Calculated properties

Compound & Case & Method & Remark & Result \\
\hline
interstitial O in amorphous InGaZnO4 & at a site where it rests at charge 0 as a peroxide ion, with O bonded to Ga at 1.86 Å, Ga at 2.25 Å, and O bonded to Zn at 1.92 Å, Fermi level at the conduction band minimum, against ½O2 & DD-PBE0 & a learned potential made the glass; not checked against measurements, and a related check on crystals missed; a single hole may be bound too weakly; one site in one model; includes a lasting rearrangement of the glass & formation energy (charge -1) -0.59 eV \\
CH3NC(CH2)NCH3 adsorbed on Ru(10-11) & - & optB88-vdW//rev-vdW-DF2 & the same calculation in rev-vdW-DF2 missed its lab check & formation energy (against CH4(g), NH3(g) and H2(g)) 2.53 eV \\
Al(CH$_3$)$_3$Br on the (110) surface of molybdenum & - & r²SCAN+rVV10//rev-vdW-DF2 & the same calculation in rev-vdW-DF2 missed its lab check; an adsorbate has partly split; a pose with a barely broken bond is lower; some starts fell apart, so it may be short-lived & formation energy (against Al(s), HBr(g), CH4(g) and H2(g)) -1.13 eV \\